Simulation summary

gaseous VEt4, name: tetraethylvanadium; ωB97X-D3(BJ); net atomic charge of vanadium in the Hirshfeld scheme: 0.42 e; q_Hirshfeld per Et ligand: -0.11 e; Hirshfeld spin population on the V atom: 1.02; Hirshfeld spin population on each ethyl ligand: -0.01